| Crystal | System | Theory | Remark | Result |
|---|---|---|---|---|
| thermal ALD of HfN on Hf/N-terminated HfN(100) from HfCpCl3, then H2, then NH3 | doses: 10 Pa for 2 s then 100 Pa for 10 s then 100 Pa for 10 s, with 5 s purges | a mean-field microkinetic model on r2SCAN+rVV10//rev-vdW-DF2 (worse than guessing on published processes) | this model missed its lab check; the model lacks some of a nitride's states, so a lack of growth may be false; growth from the precursor alone may be false; the model has no sink for the precursor's carbon, so any that stays limits growth; no growth of HfN; that may be false, as this functional puts deposition too far uphill | net growth per cycle (GPC) of Hf at 100 °C 0.00 atoms/nm²; net growth per cycle (GPC) of N at 100 °C 0.00 atoms/nm²; net growth per cycle (GPC) of Hf at 200 °C 0.00 atoms/nm²; net growth per cycle (GPC) of N at 200 °C 0.00 atoms/nm²; net growth per cycle (GPC) of Hf at 300 °C 0.00 atoms/nm²; net growth per cycle (GPC) of N at 300 °C 0.00 atoms/nm² |
| thermal ALD of HfSi on Si-terminated HfSi(210) (axes b < c < a) from Hf(CH3)2Cp2, then Si3H8 | doses: 10 Pa for 2 s then 100 Pa for 10 s, with 5 s purges | a mean-field microkinetic model on rev-vdW-DF2 (worse than guessing on published processes) | this model missed its lab check; the model has no sink for the precursor's carbon, so any that stays limits growth; no growth of HfSi, with solid SiC favoured; that may be false, as this functional puts deposition too far uphill | net growth per cycle (GPC) of Hf at 400 °C 0.00 atoms/nm²; net growth per cycle (GPC) of Si at 400 °C 0.00 atoms/nm² |